Crystal, System, Method, Remark, Result
"amorphous multicomponent oxide with In, Ga and Zn cations in a mole ratio of 5:1:6", "H atom (of a hydroxyl; nearest O at 1.032 and 1.50 Å; its O has In at 2.18 Å (which has 5 O), In at 2.26 Å (6 O), In at 2.26 Å (6 O)) at interstitial H (charge +1; as a hydroxyl; nearest metals In at 2.4 Å, Zn at 2.5 Å, In at 2.6 Å, In at 2.7 Å and In at 3.0 Å)", HSE06 on r2SCAN geometries, "such values missed their lab check, which had only other elements; a learned potential made the glass", ²H quadrupole coupling constant C_Q 0.128 MHz; electric field gradient asymmetry parameter 0.14
amorphous In-Zn oxide (In:Zn = 1:3), "O atom (bonded to 2 In and 2 Zn; 3.31 Å from the defect) at interstitial H (charge -1; as a hydroxyl; nearest metals In at 2.5 Å, Zn at 2.5 Å, Zn at 2.6 Å, Zn at 2.6 Å and Zn at 2.7 Å)", DFT (r2SCAN), "not checked against measurements; a learned potential made the glass; it may ionize in a larger cell; metals trap two of the electrons, and in HSE06 such forms are almost never as stable as charge +1; includes a lasting rearrangement of the glass; without the cell's charged background, about 0.2 eV higher per unit of positive charge; with the core hole its sign may differ", "initial-state contribution to the O 1s binding energy shift from the average over O atoms in the defect-free film -0.06 eV; initial-state contribution to the O 1s binding energy shift, referenced to the same atom with no defect present -0.06 eV"
Nb at an W site in a-Ta40W35Si25, mean of the per-site values, DFT (r2SCAN), not checked against measurements; a learned potential made the glass; only 2 sites gave a value, site-substitution energy against elemental bulk Nb and W -0.38 eV
cubic Y2O3, "nitrogen–calcium complex (NO–CaY), charge +2, spin 1, on the Y site with 6 O at a mean 2.28 Å, about C1 symmetry, nucleus: Y with 6 O at 2.16 to 2.63 Å, 3.4 Å from the atom with the most spin", hybrid DFT (HSE06), -, net spin within the atom's Voronoi cell 0.006 electrons; l = 0 projected spin population in the atom's PAW sphere 0.001 electrons; local p-channel spin population (PAW-sphere projection) 0.005 electrons; Nd↑ − Nd↓ in the atom's PAW sphere 0.003 electrons; atomic f spin population ρf (PAW sphere) 0.001 electrons
polar orthorhombic (Pca21) ZrO2 with Lu on 6.25% of the cation sites and compensating vacancies on 1.56% of the O sites, "-2% biaxially strained (001) film, disorder represented by a single Zr30Lu2O63 SQS, concerted polarization flip along the tetragonal pathway", DFT (r2SCAN), not checked against measurements, "ferroelectric switching barrier 31.5 meV per formula unit; energy difference between the reversed and initial states at fixed dopant positions 10.3 meV per formula unit; spontaneous polarisation along c, taken as half the switched charge 53.4 μC/cm²"
otherwise clean GaAs(111)B-2×2, "reaction C(CH3)3* → H* + CH2C(CH3)2(g) (β-hydride elimination; the group's β H atom goes to the As atom that bore the alkyl) at two atoms of one trimer (As-C(CH3)3 and bare As), 1.66 nm² surface cell", r2SCAN+rVV10, other bonds change too; the initial surface has a lower form, ΔZPE of reaction (to separated products) -0.17 eV
amorphous indium zinc oxide with an atomic In:Zn ratio of 1:2, "In atom (bonded to 5 O at 2.07 to 2.20 Å), defect-free, melt-quenched sample 5", DFT (r2SCAN), "such values missed their lab check, which had only other elements; a learned potential made the glass; the sign means little, as η is near 1", C_Q (e²qQ/h) of ¹¹⁵In -181 MHz; electric field gradient asymmetry parameter 0.98
w-AlN, "sulfur–gallium complex (SN–GaAl), charge 0, spin 1/2, about Cs symmetry, nucleus: N with 3 Al at 1.85 to 1.89 Å and 1 Ga at 1.96 Å, 1.96 Å from the atom with the most spin, mean of 2 alike", DD-PBE0 on HSE06 geometries, -, isotropic ¹⁴N hfcc 48.7 MHz; axial part b of the ¹⁴N hyperfine interaction (A∥ = a_iso + 2b) 3.97 MHz; e²Qq/h (¹⁴N) 0.95 MHz; net spin within the atom's Voronoi cell 0.091 electrons
4H-SiC, "oxygen–magnesium complex (OC–MgSi), 4H polytype, charge +1, spin 1/2, on the hexagonal site of C and the quasi-cubic site of Si, about C1 symmetry, nucleus: Mg with 3 C at 2.05 to 2.16 Å and 1 O at 2.09 Å, part of the defect, 2.16 Å from the atom with the most spin", hybrid DFT (HSE06), the isotropic part lacks core polarization, ²⁵Mg principal hyperfine coupling constant of smallest magnitude 0.28 MHz; intermediate-magnitude principal value of the ²⁵Mg hyperfine tensor 10.9 MHz; principal value of A(²⁵Mg) with the greatest magnitude 11.1 MHz
a Ga dangling bond (backed by three As) near the interface of HfO2 on GaAs(110), "1.0 Å into the GaAs from interface 2, the lower (110) face of GaAs against HfO2, total charge 0, reaction: Ga• + HCl → Ga-Cl + H", hybrid DFT (HSE06), "one path at one site in one model; the released atom ends up bonded, not free; an end point may not be fully relaxed; not checked against measurements", forward activation energy 0.37 eV; reverse barrier 1.34 eV; reaction energy (negative = exothermic) -0.98 eV
O vacancy near the interface of HfO2/SiO2 on Si(001) (model 2), "4.6 Å into the amorphous HfO2 from interface 3, the second interface of SiO2 with HfO2, at a site bonded to 3 Hf, Fermi level at the VBM of Si, against O2 molecules", hybrid DFT (HSE06), one site in one model; a lower structure may be missing; not checked against measurements, defect formation energy in charge state +2 3.88 eV
In dangling bond (backed by two As and two O) with added H near the interface of Al2O3 on In-terminated InAs(001), "1.0 Å into the InAs from interface 1, its upper cation-terminated (001) face against Al2O3", hybrid DFT (HSE06), one site in one model; a lower structure may be missing; not checked against measurements, "energy gained by moving H from an interstitial site 7.0 Å into InAs to the bound site, EF at the conduction-band edge of InAs -0.91 eV"